formula  space group  method  remark  ΔH$_{f}$ [eV/atom]
TaTi$_{2}$N$_{3}$  Immm, no. 71  r2SCAN  -  -1.66
BiK$_{2}$LiCl$_{6}$  R3, no. 146  PET-MAD-S 1.6 (machine-learned potential)  doubtful  -1.81